We ran DFT-PBEsol on K2H2Te [No. 15] (remark: doubtful) and found that its average electron effective mass is 0.48 mₑ.
We ran DFT-HSE06 on CuTe5 [No. 65] and found that its theoretical electronic band gap is 0.00 eV.